## Bi diffusion within the Σ5 symmetric tilt grain boundary with (310) boundary plane and [001] tilt axis in fcc Cu
PBEsol results
remark: the same calculation in r2SCAN missed its lab check; may depend on the cell's width
energy of the Bi interstitial/interstitialcy relative to the lowest-energy Bi configuration there: 0.30 eV

## amorphous In-Ga-Zn oxide (In:Ga:Zn = 1:3:6), defect-free
LAK ΔSCF on r²SCAN geometries results
remark: such values missed their lab check; a learned potential made the glass
change in the mean binding-energy difference O 1s less In 3d (relative to crystalline In2O3, highest of 4 quenched samples): 0.35 eV
1-standard-deviation spread of the change in the mean oxygen 1s minus indium 3d binding energy difference over 4 quenched samples: 0.13 eV
change in the mean binding-energy difference O 1s less Zn 2p (relative to crystalline ZnO, mean over 4 quenched samples): -0.25 eV
change in the mean binding-energy difference O 1s less Zn 2p (relative to crystalline ZnO, lowest of 4 quenched samples): -0.26 eV
change in the mean binding-energy difference O 1s less Zn 2p (relative to crystalline ZnO, highest of 4 quenched samples): -0.23 eV
1-standard-deviation spread of the change in the mean oxygen 1s minus zinc 2p binding energy difference over 4 quenched samples: 0.01 eV

## splitting of a free CF$_{3}$CF$_{2}$CH$_{3}$ molecule into neutral CH$_{3}$CF$_{2}$CF$_{2}$ and F fragments, parent molecule: 1,1,1,2,2-pentafluoropropane
B2GP-PLYP-D3(BJ)//ωB97X-D3(BJ) results
remark: not checked against measurements
bond strength (BDE, 0 K): 5.28 eV

## bare GaAs(110), O atom (bonded to C, and to Ga of the surface; accepting an H bond from O) of intact adsorbed acetylacetone (enol), coverage 0.74 per nm²
r²SCAN on r²SCAN+rVV10 geometries results
remark: less sure, as electrons probably drifted into a level that the hole pulls down
Bader charge on O in the core-hole state, including the charge of the hole: -0.77 e
extra electrons in the adsorbate's Bader volumes with the core hole relative to the ground state (overestimate of charge transfer): 0.22